First-principles data

a-SiO₂ with 4.1 surface OH sites per nm², band of the Hf-N stretch of N bonded to two C and Hf (mixed with the N-C stretch of CH3 bonded to N; the lower in wavenumber of 2 such; one mode per cell) at the reacting site before the step O-H* + (O)2Hf(NEtMe)2* → (O)3Hf(NEtMe)* + HNEtMe (earlier: Hf(NEtMe)4 binds at O-H and loses NEtMe as HNEtMe, then the grafted group loses NEtMe as HNEtMe to another O-H), slab model with a cell area of 1.5 nm²; DFT (PBEsol) (remark: not checked against measurements; one small patch, and a learned potential made the glass); infrared intensity per cell for polarization perpendicular to the surface: 9.5 km/mol